Calculated properties

CaMgSnPBr3 (Pmmm, no. 47) by MACE-MPA-0 (machine-learned potential) -> Debye temperature from elastic wave velocities 231.1 K
HfMoFe2Sb2 (R3m, no. 160) by GGA-PBEsol -> Debye temperature from elastic wave velocities 370.0 K
NbW2ZrSi4 (Pm, no. 6) by PET-OMat-S (machine-learned potential) -> Debye temperature from elastic wave velocities 426.8 K
YSc2AlO6 (R3, no. 146) by r2SCAN+rVV10 -> Debye temperature from elastic wave velocities 647.9 K